barium zinc molybdenum oxide (Ba2ZnMoO6) (space group R-3m) was studied in DD-r2SCANH with spin-orbit coupling, where its smallest vertical gap relative to the band gap E_g, both from DD-r2SCANH equals 0.04 eV.
Within r2SCAN+U+rVV10, nickel molybdenum oxide (NiMo2O7) (space group P21/c) is found to have a volume of 11.7 A^3/atom.
Within r2SCAN+rVV10, Bi2Sn3Te3 (space group Pm-3m) is found to have a magnetization M of 0.00 μB/atom.
Within r2SCAN+U, calcium titanium fluoride (Ca2TiF6) (space group Immm) is found to have a volume of 12.7 A^3/atom.